{"formula": "(001)-oriented Ti2CrN3 surface", "sg": "Immm", "case": "13.2 Å thick film", "xc": "r2SCAN", "remark": "doubtful: it includes the strain energy of another functional's geometry", "surface energy σ [J/m^2]": 2.7}